Calculated properties

crystal & space group & case & theory & remark & E$_{surf}$ [J/m^2] & lab value \\
\hline
monoclinic Dy$_2$O$_3$ (401) & C2/m & - & DFT-r2SCAN & - & 1.10 & - \\
barium zirconium oxide (Ba$_6$ZrO$_8$) & Fm$\bar{3}$m & (111) slab & r²SCAN+rVV10 & - & 0.83 & - \\
bismuth scandium telluride (BiSc$_3$Te$_2$) & R$\bar{3}$m & (01$\bar{1}$8) slab & DFT-r2SCAN & - & 0.67 & - \\
cesium aluminum fluoride (CsAlF$_4$) & P$\bar{6}$2m & (11$\bar{2}$1) slab & r²SCAN+rVV10 & - & 0.51 & - \\
brookite TiO$_2$ (031) & Pbca & - & DFT-r2SCAN & - & 0.98 & TiO2 (brookite, Pbca): mean surface energy = 1 J/m² (calorimetry) \\
Ge1 Sn1 Te3 (10$\bar{1}$3) & P$\bar{3}$1m & - & r²SCAN+rVV10 & - & 0.29 & - \\
Zr2Si & I4/mcm & (211) surface & r²SCAN+rVV10 & - & 2.29 & - \\
calcium zinc oxide (Ca$_4$ZnO$_5$) & I4/m & (130) slab & DFT-r2SCAN & - & 0.73 & - \\
Cu2 Ge1 Mg1 Te4 (001) & I$\bar{4}$2m & - & r²SCAN+rVV10 & - & 0.45 & - \\
As1 In3 S1 Se2 (121) & Pmn2$_1$ & - & r²SCAN+rVV10 & perhaps lowered by a distortion & 0.59 & - \\
iron cobalt boride (FeCoB) & Fmmm & (131) slab & DFT-r2SCAN & - & 2.56 & - \\
Cs1 S2 Sb1 (10$\bar{2}$) & P2$_1$/c & - & r²SCAN+rVV10 & - & 0.27 & - \\
Ge1 Li1 Te2 (100) & P$\bar{1}$ & - & DFT-r2SCAN & - & 0.14 & - \\
Sc2MgO & P63/mmc & (0001) surface & DFT-r2SCAN & - & 1.18 & - \\
lanthanum beryllium oxide (La$_2$Be$_2$O$_5$) & C2/c & (100) slab & DFT-r2SCAN & - & 1.14 & - \\
CdSnGeSbP & P1 & (101) surface & DFT-r2SCAN & - & 0.46 & - \\